First-principles data

Calculations on titanium orthosilicate [No. 65] with PBEsol+U yield a mean electron mass of 0.89 m_e. Calculations on orthorhombic zinc silicon nitride (under uniaxial strain of +1.5% in the [100] direction, other dimensions fixed) with DFT-PBEsol yield a mean electron mass of 0.32 m_e.